First-principles data

According to DFT-HSE06, Cs2Se in Fm-3m (on the lattice of Cs2S) has a theoretical smallest direct gap of 3.467 eV.
According to revTPSS, HfNbSi in Ima2 (on the lattice of HfWSi) has a density of states within about 0.2 eV of the Fermi level of 0.547 states/eV per atom.